ScInO3 (scandium indium oxide) (Pna2_1, no. 33)
functional: HSE06
remark: doubtful: it includes the strain energy of another functional's geometry
E_mix (ref. In2O3 and Sc2O3, both Pbcn): 12.32 meV atom⁻¹